Simulation summary

At the ωB97M-V/SMD//B3LYP-D4 with no outer waters level, the aqueous conversion of [Bi(OH)2(H2O)4]⁺ (roughly octahedral, singlet) to [Bi(OH)2(H2O)2]⁺ (seesaw, singlet) (balanced by liquid water) (remark: not checked against measurements) shows a standard Gibbs energy change at 25 °C of -15.4 kJ/mol.

According to HSE06-D3(BJ)//r²SCAN+rVV10 with a ωB97M-V cluster correction, the etch step (*Si)3Si• + CH3Cl(g) → (*Si)3SiCl + CH3(g) (the dangling bond taking Cl from CH3Cl) on Si(111) with a full layer of F, one on each top Si atom (surface area of 1.15 nm² per cell) (remark: not checked against measurements) has an adsorption energy before reaction (negative if bound) of -0.32 eV, a reaction energy (from the separated reactants to the separated products) of -0.49 eV, a reaction energy (from the separated reactants to the adsorbed products, before desorption) of -0.58 eV and a desorption energy of the gaseous product of 0.10 eV.

According to LDA on r²SCAN+rVV10 geometries, a free-standing (111) film of 3 cation layers cut from cubic (Fm-3m) ZrO2 (bare, held to its symmetry) (remark: not checked against measurements; keeps its phase only while its symmetry is held) has a surface energy (mean of both faces) of 1.28 J/m2, an energy relative to the bulk monoclinic (P21/c) phase of 688.8 meV per cation and a magnitude of the difference between its faces' vacuum levels of 0.00 eV.

According to r²SCAN + T-matrix and Boltzmann transport, a H substitutional on O (H_O) in sapphire (Al2O3) (+1 charge state, 1 × 10²⁰ defects per cm³, excluding scattering by free carriers, isotropic average) (remark: this method missed its lab check on dopants that give free carriers; the defect's scattering is probably a little low) has a lattice thermal conductivity at 200 K of 65.7 W/(m K), a lattice thermal conductivity at 400 K of 25.3 W/(m K) and a lattice thermal conductivity at 600 K of 16.4 W/(m K).

According to r²SCAN+rVV10, nitrogen atom bound to the bare copper(100) surface (coverage of 0.99 nm⁻²) has a shortest bond from adsorbate N to surface Cu of 1.89 Å.

According to r²SCAN+rVV10, a 2-atom Co cluster on graphene (lowest heaped or upright form) has a shortest Co-Co distance within the cluster of 2.14 Å, a shortest distance to a surface C atom of 2.18 Å, a net Bader charge on the cluster of 0.34 e, a net Hirshfeld spin moment on the cluster of 4.1 μB and an adhesion energy against the free cluster frozen in this shape (positive if bound) of 1.47 eV.

According to DFT (r2SCAN), an O atom (bonded to 3 In; to 4 In without the defect; 3.21 Å from the defect) at an O vacancy (charge 0; the missing O was bonded to 2 In and 2 Zn; nearest metals In at 1.6 Å, In at 1.9 Å, Zn at 2.4 Å, Zn at 3.1 Å and Ga at 3.6 Å) in reduced-density amorphous InGaZnO4 (ρ = 5.53 g cm⁻³) (remark: such values missed their lab check; a learned potential made the glass) has a quadrupole coupling C_Q of ¹⁷O of 2.76 MHz and a field-gradient asymmetry η of 0.61.

According to DD-PBE0, the O2 interstitial in amorphous Ga-Zn oxide with a cation ratio of Ga:Zn = 1:2 (at the edge of a void, where it stays an S = 1 O2 molecule at net charge 0, neither O attached to a metal atom) (remark: a learned potential made the glass; not checked against measurements, and a related check on crystals missed; one site in one model) has a transition level below conduction band (0/-2) of 1.12 eV.

At the r²SCAN+rVV10 level, the SiF4 adsorption complex on O-terminated TiN(111), with the O overlayer continuing the N sublattice at 1 ML and one third of its atoms bonded to H (associative (non-dissociative) adsorption at 1.08 nm⁻²) (remark: an idealized termination) shows a deformation energy of the surface of 0.02 eV, a deformation energy of the adsorbate of 0.06 eV, an interaction energy of the deformed adsorbate and surface of -0.65 eV, a nonlocal dispersion term of the adsorption energy of -0.23 eV, a zero-point energy change on adsorption of 0.02 eV and a highest harmonic wavenumber of the adsorbate of 1015 cm-1.

At the r²SCAN+rVV10//rev-vdW-DF2 level, CH3N(ads) → CH3(ads) + N(ads) on Si-terminated NiSi2(111) (remark: not checked against measurements) shows a reaction energy (each species adsorbed separately) of -0.21 eV.

At the DFT (r2SCAN) level, an O atom (bonded to 3 In; to 4 In without the defect; 3.09 Å from the defect) at interstitial H (charge -1; as H on metal; nearest metals Ga at 1.5 Å, In at 2.3 Å, In at 2.5 Å, In at 3.3 Å and Ga at 3.4 Å) in In-Ga-O in the amorphous phase (In:Ga at. ratio 3:1) (remark: not checked against measurements; a learned potential made the glass; usually not the lowest form at this charge; includes a lasting rearrangement of the glass; without the cell's charged background, about 0.2 eV higher per unit of positive charge; with the core hole its sign may differ) shows an initial-state O 1s binding-energy shift (relative to its element's mean in the defect-free film) of -0.38 eV and an initial-state O 1s binding-energy shift (relative to the same atom without the defect) of -0.16 eV.

At the r²SCAN+rVV10 level, the reaction Si (adatom) + Ge (top layer) → Si (top layer) + Ge (adatom) (incorporation of an adatom) on clean Ge-terminated Si(001)-(2×1) (A = 2.36 nm² per surface cell) shows a mean length of the Si atom's bonds to the host (as an adatom) of 2.42 Å and a mean length of the Si atom's bonds to the host (in the top layer) of 2.42 Å.

According to r²SCAN+rVV10, the reaction Al-N + HCl → Al-Cl + H-N of one molecule with one Al-N bond in amorphous AlN (at one 1.9 Å bond picked as typical, with the attacked Al bonded to 4 N, and the leaving N to 4 Al at angles of 112°, 116° and 121° to the bond) (remark: this method missed its lab check on reaction energies; a learned potential made the glass; other bonds change too; the search is unsure in glasses with a metal; the molecule falls apart with no barrier; the attacked bond doesn't fully break) has a reaction energy (from the free gas and the empty glass, negative if favourable) of 2.55 eV.

At the B2GP-PLYP-D3(BJ)//ωB97X-D3(BJ) level, gaseous RhCl2⁺ (quintet, cation of: rhodium dichloride) (remark: the singlet is spin-contaminated, so the true gap may differ much; a ground state's spin is unsure) shows an electronic energy of the singlet relative to the quintet of 0.36 eV.

According to scalar-relativistic ωB97M-V, a single gas-phase pair of neutral Fe and Xe atoms (lowest electronic state found, relative to the separated-atom limit) (remark: not checked against measurements) has an interaction energy (0.3 Å apart) of 8680.4 eV, an interaction energy (0.35 Å apart) of 5865.1 eV, an interaction energy (0.4 Å apart) of 4114.4 eV, an interaction energy (0.45 Å apart) of 2950.2 eV, an interaction energy (0.5 Å apart) of 2111.8 eV and an interaction energy (0.6 Å apart) of 1137.4 eV.

At the ωB97M-V//ωB97X-D3(BJ) level, gaseous InCl2(PH3) (name: dichloro(phosphine)indium) shows a In 5s share of the orbital emptied by vertical ionization of 40 %, a Cl 3p share of the orbital emptied by vertical ionization of 26 %, a In 5p share of the orbital emptied by vertical ionization of 21 %, a share of the orbital emptied by vertical ionization that lies outside the free atoms' occupied shells of 6 % and a root-mean-square radius of the orbital emptied by vertical ionization of 2.1 Å.

At the RPBE level, S substituting for Co at the Σ9 (221)[1-10] symmetric tilt grain boundary in fluorite CoSi2 (solute concentration at the boundary of 1 atom/1.27 nm²) (remark: not checked against measurements) shows a Rice-Wang change in the work of separation per solute atom (negative if embrittling) (solute at its most stable site on either fracture surface) of -2.38 eV.

According to DFT (r2SCAN), He diffusing interstitially in NiSi (Pnma, No. 62) (via kick-out of Si by He, at the rate-limiting saddle point for 3D diffusion, He coordinated by 2 Ni and 1 Si, host Si off-lattice) has a shortest He-Ni distance of 1.77 Å, a shortest He-Si distance of 2.09 Å, a distance of He from the nearest ideal Si site (a vacated one) of 1.29 Å and a length of He's hop of 2.06 Å.

According to HSE06-D3(BJ)//r²SCAN+rVV10, (2,4-dimethylpentadienyl)(ethylcyclopentadienyl)ruthenium adsorbed on a full inhibitor layer of acetic acid (bound by AcOH + OH* → C2H3O2* + H2O; 3.4 per nm²), less one molecule per cell, on amorphous SiO2 surface bearing 4.1 OH groups per nm² (A = 1.45 nm² per cell) (remark: not checked against measurements; one patch of a glass that a learned potential made; the slab has a lower form) has a molecular adsorption energy (negative if bound) of -0.86 eV.

According to hybrid DFT (HSE06), a C–vacancy defect pair (C_Si–V_N) in β-Si3N4 (P63/m, No. 176) (charge 0, spin 1/2, on the N site with 3 Si at a mean 1.73 Å, about Cs symmetry, nucleus: Si with 3 N at 1.76 to 1.79 Å, 3.34 Å from the atom with the most spin) (remark: the isotropic part lacks core polarization) has an isotropic ²⁹Si hyperfine coupling a of -19.9 MHz and an axial ²⁹Si hyperfine coupling b (A∥ = a + 2b) of -1.45 MHz.

According to DD-RSH-CAM, an Ir substitutional on Mo (Ir_Mo) in molybdenite (MoS2) (P63/mmc, No. 194) has a zero phonon line (hole capture at charge -1) of 0.79 eV, a relaxation energy (hole capture at charge -1) of 0.20 eV, a mean phonon energy (hole capture at charge -1) of 19 meV, a classical barrier to nonradiative capture (hole capture at charge -1) of 0.44 eV, an emission peak if radiative (hole capture at charge -1) of 0.59 eV and an emission width at 300 K (hole capture at charge -1) of 0.25 eV.

At the rev-vdW-DF2 level, the surface reaction CH3N(C)CH2_ads → CH3N(C)CH_ads + H_ads on single-crystal Rh(111) shows a C-H distance in the transition state (breaking bond) of 1.56 Å, a magnitude of the transition state's imaginary frequency (rigid slab) of 798 cm-1, a net Bader charge on the adsorbate in the transition state of -0.28 e and a zero-point correction to the forward barrier of -0.17 eV.

At the RPBE level, missing O atom near the interface of amorphous Al2O3 with amorphous In3GaZn2O8 (0.4 Å into the amorphous Al2O3 from interface 1, total charge 0, reaction: the O vacancy + H2 → 2 H on its cations) (remark: one path at one site in one model; may include a change elsewhere in the stack; not checked against measurements) shows an energy of the final state relative to the neutral site alone and H2 in the gas of 0.04 eV.

According to r²SCAN-D4//ωB97X-D3(BJ), the gas-phase silylation BCl3 + SiH2Cl2 → BCl2SiHCl2 + HCl (remark: not checked against measurements) has a reaction enthalpy at 298 K of 91.6 kJ/mol.

At the DFT (r2SCAN) level, bulk GaAs (F-43m) in which 3.7% of the gallium sites are occupied by cadmium (impurity density 8.1×10²⁰ cm⁻³) (neutral dopants arranged periodically, fixed undoped r2SCAN cell, without spin-orbit interaction) (remark: the same calculation in HSE06 missed its lab check) shows a rise of the absorption edge of 0.367 eV, an optical effective mass of the holes of 0.427 m_e and a unscreened plasma energy of 1.62 eV.

At the DFT (r2SCAN) level, a Ga atom (with a share of the trapped electrons; neighbours O at 1.86, 1.88 and 1.95 Å; nearest metal Zn at 2.34 Å; 2.62 Å from the defect) at interstitial H (charge -1; as a hydroxyl; nearest metals Zn at 2.3 Å, Zn at 2.4 Å, Ga at 2.5 Å, Ga at 2.6 Å and In at 2.6 Å) in amorphous In-Ga-Zn oxide (In:Ga:Zn = 3:1:1) (remark: not checked against measurements; a learned potential made the glass; it may ionize in a larger cell; metals trap two of the electrons, and in HSE06 such forms are almost never as stable as charge +1; without the cell's charged background, about 0.2 eV higher per unit of positive charge; with the core hole its sign may differ) shows an initial-state Ga 1s binding-energy shift (relative to its element's mean in the defect-free film) of -0.16 eV and an initial-state Ga 1s binding-energy shift (relative to the same atom without the defect) of -0.21 eV.

At the harmonic transition-state theory on r²SCAN+rVV10//rev-vdW-DF2 level, splitting of CH3CCHCCH3* into CH3CCH* + CH3C* on the mixed aluminum/nickel-terminated NiAl(110) surface (remark: the same calculation in rev-vdW-DF2 missed its lab check on barriers) shows a log10 of the forward rate constant in s⁻¹ (200 °C) of 4.9, a log10 of the forward rate constant in s⁻¹ (300 °C) of 6.3, a log10 of the forward rate constant in s⁻¹ (400 °C) of 7.3 and a log10 of the backward rate constant in s⁻¹ (300 °C, per site at unit coverages) of 2.8.

According to DFT (r2SCAN), an O atom (bonded to 1 In and 2 Ga; 2.96 Å from the defect) at an O vacancy (charge 0; the missing O was bonded to 1 In, 1 Ga and 1 Zn; nearest metals Ga at 1.6 Å, Zn at 1.6 Å, In at 2.0 Å, In at 3.5 Å and Ga at 3.6 Å) in amorphous mixed oxide of indium, gallium and zinc in the atomic proportions 2:1:2 (remark: not checked against measurements; a learned potential made the glass; with the core hole its sign may differ) has an initial-state O 1s binding-energy shift (relative to its element's mean in the defect-free film) of 0.12 eV and an initial-state O 1s binding-energy shift (relative to the same atom without the defect) of -0.03 eV.

At the r²SCAN ΔSCF on r²SCAN+rVV10 geometries level, a surface Ir atom (bonded to 9 Ir, and to Cl and Ta of the adsorbate; 0.1 Å above the adsorbate-free surface's top heavy atom; one of 2 alike) beside the adsorbed product of the step TaCl5 → TaCl4* + Cl* on bare Ir(111) (coverage 0.98 per nm²) (remark: its lab check passed, but had no case like this; the product may have lower forms) shows a core-level Ir 4f7/2 binding energy (from the Fermi level, calibrated to one measured line) of 60.50 eV, a core-level Ir 4f7/2 binding-energy shift (relative to the substrate's own line) of -0.31 eV, an initial-state part of the Ir 4f7/2 shift (relative to the substrate's own line) of -0.34 eV and a final-state (screening) part of the Ir 4f7/2 shift (relative to the substrate's own line) of 0.03 eV.

At the transition-state theory on rev-vdW-DF2//r²SCAN+rVV10 level, the reaction Ru(tmm)(CO)3 → Ru(tmm)(CO)2* + CO* (Ru(tmm)(CO)3 = tricarbonyl(trimethylenemethane)ruthenium) at a full inhibitor layer of butylamine (bound by BuNH2 → C4H10N* + ½ H2; 2.5 per nm²) on clean Ru(0001) surface (1.57 nm² periodic slab, gas held at 10 Pa) (remark: not checked against measurements; from a constrained structure, not a true saddle; the inhibitors move aside, over an unknown barrier; the rate leaves out the wait in a deeper state, so may be far too fast; the top may be a constrained point on the way into the layer; with estimated vibrations) shows a log10 of the rate constant of the reaction from the adsorbed state in s⁻¹ (250 °C) of 2.0.

At the ωB97M-V//PBE0-D3(BJ) level, the gas-phase reaction Sb(OiPr)3 + NH3 → Sb(NH2)(OiPr)2 + iPrOH (remark: not checked against measurements; the barrier from the reactants' complex may be much higher) shows an activation enthalpy at 298 K (one step, from separated reactants) of 59.3 kJ/mol, a Gibbs energy of activation at 298 K and 1 bar (one step, from separated reactants) of 106 kJ/mol, a Gibbs energy of activation at 500 K and 1 bar (one step, from separated reactants) of 138 kJ/mol and a Gibbs energy of activation at 700 K and 1 bar (one step, from separated reactants) of 170 kJ/mol.

According to PBE0-D3(BJ)//ωB97X-D3(BJ), the gas-phase ion-pair formation e⁻ + Ni(CO)3(NCMe) → Ni(CO)2(NCMe)⁻ + CO⁺ + e⁻ (NCMe: acetonitrile) (remark: not checked against measurements) has a thermochemical threshold energy at 0 K of 14.68 eV.